DFT results

Formula, Case, Theory, Remark, Result
dissociation of adsorbed AlH2F into adsorbed AlHF and H on the Al/Rh-terminated RhAl(110) surface, -, r2SCAN+rVV10//rev-vdW-DF2, this method puts whole depositions too far uphill; a bond is so stretched that an adsorbate may be little more than its pieces, ΔE of reaction with adsorbates at infinite separation -0.14 eV
the reaction CCCC* → CCC* + C* on Si-terminated tetragonal WSi2(112), -, optB88-vdW//rev-vdW-DF2, not checked against measurements; the surface itself rearranges, ΔE of reaction with adsorbates at infinite separation 0.14 eV
pristine (100) surface of TiN, "reaction HfCl4 → HfCl3* + Cl* at a full inhibitor layer of pyridine (bound by pyridine → C5H4N* + ½ H2; 4.5 per nm²), less one molecule per cell,, 1.78 nm² cell", rev-vdW-DF2//r2SCAN+rVV10, not checked against measurements; other bonds change too, "reaction energy with the products still adsorbed, referenced to the separated reactants -0.55 eV"
"hydroxylated bixbyite In2O3(111), with 3.4 bridging OH per nm²", "reaction O-H* + O-ZnEt* → (O)2Zn* + C2H6 (later ligand exchange; following O-H* + ZnEt2 → O-ZnEt* + C2H6; the grafted Zn is bonded to one O and one OH of the surface), 1.78 nm² cell", HSE06-D3(BJ)//r2SCAN+rVV10, not checked against measurements; may be largely strain, "reaction energy ΔE_r to the isolated products 1.44 eV; reaction energy to the adsorbed products, before desorption 1.13 eV; desorption energy of the gaseous product 0.31 eV"
the reaction Ta(NH)I* → TaNI* + H* on N-terminated ε-TaN(10-11), -, r2SCAN+rVV10//rev-vdW-DF2, this method puts whole depositions too far uphill, ΔE of reaction with adsorbates at infinite separation -0.68 eV
amorphous SiO2 with 4.1 × 10¹⁴ Si-CH3 groups/cm², "etch step (*O)2Si(CH3)2 + HF(g) → (*O)SiF(CH3)2 + *OH (HF breaking the Si-O back bond), at the Si that starts bonded to O at 1.64, O at 1.65, C at 1.84 and C at 1.85 Å, whose 1.65 Å bond breaks, 1.45 nm² cell", HSE06-D3(BJ)//r2SCAN+rVV10, not checked against measurements; may include the release of crowding strain; one patch of a glass that a learned potential made; one site of one small amorphous model, energy of the product state with respect to the non-interacting reactants -0.24 eV
pristine W(110), "reaction Hf(OiPr)4 → C12H27HfO4* + H* (by C-H scission; Hf(OiPr)4 = tetraisopropoxohafnium), 1.48 nm² cell", RPBE//r2SCAN+rVV10, not checked against measurements, "reaction energy with the products still adsorbed, referenced to the separated reactants -0.24 eV"
otherwise H-covered Si(001)-2×1 with rebonded SB steps, "reaction SiH3* + H* → SiH2* + H2(g) (elimination from an adsorbed fragment; the group's H leaves with the other site's H) at two neighbouring rebonded atoms at a step's foot (Si-SiH3 and Si-H), 4.73 nm² cell", HSE06-D3(BJ)//r2SCAN+rVV10, not checked against measurements, "reaction energy ΔE_r to the isolated products 1.26 eV; reaction energy to the adsorbed products, before desorption 1.17 eV; desorption energy of the gaseous product 0.08 eV"
elementary step CH3CHCH* + * → CH3CCH* + H* on Rh(211), -, rev-vdW-DF2, not checked against measurements, ΔE of reaction with adsorbates at infinite separation -0.52 eV
reaction Ni(EtCp)* → Ni(cyclo[C(CHCH3)CHCHCHCH])* + H* on Ni-terminated δ-Ni2Si(100) (axes b < a < c), -, rev-vdW-DF2, this method puts whole depositions too far uphill, ΔE of reaction with adsorbates at infinite separation -0.26 eV
pristine Mo(110), "reaction EtSH → C2H5S* + H* (EtSH = ethanethiol), 1.12 nm² cell", RPBE//r2SCAN+rVV10, not checked against measurements, "reaction energy with the products still adsorbed, referenced to the separated reactants -2.44 eV"
reaction Al(CH3CH(CH2)CH3)3I* + TiI3* → Al(CH3CH(CH2)CH3)2I* + Ti(CH3CH(CH2)CH3)I3* on Al-terminated γ-TiAl(110), -, optB88-vdW//rev-vdW-DF2, this method puts whole depositions too far uphill, ΔE of reaction with adsorbates at infinite separation -0.18 eV
amorphous Si-O-C network in which 9% of the atoms are C and none are H (model stoichiometry Si42C10O64), "reaction Si-O + HCl → Si-Cl + H-O of one molecule with one Si-O bond, at one 1.63 Å bond picked as typical, with the attacked Si bonded to 4 O, and the leaving O to 2 Si at an angle of 134° to the bond", r2SCAN+rVV10, this method missed its lab check on reaction energies; the glass is a bond-switching model; the attacked bond doesn't fully break, E(product) − E(empty glass) − E(free molecule) 1.02 eV
step in which adsorbed TiF4 and adsorbed AlI3 react to give adsorbed AlFI3 and adsorbed TiF3 on Al-terminated Al3Ti(110), -, r2SCAN+rVV10//rev-vdW-DF2, this method puts whole depositions too far uphill; may include the slab's own magnetism, ΔE of reaction with adsorbates at infinite separation 1.27 eV
"H-containing amorphous SiOCN (11 at.% H, simulated as Si40O40N18C10H14)", "reaction Si-N + H2O → Si-OH + H-N of one molecule with one Si-N bond, lowest found in a search over such bonds", PBE0-D3(BJ) on r2SCAN+rVV10 geometries, the same calculation in r2SCAN+rVV10 missed its lab check on reaction energies; the glass is a bond-switching model, E(product) − E(empty glass) − E(free molecule) -1.47 eV
SiH2Br(ads) → SiHBr(ads) + H(ads) on Si-terminated Mo3Si(110), -, RPBE//rev-vdW-DF2, not checked against measurements, ΔE of reaction with adsorbates at infinite separation 0.13 eV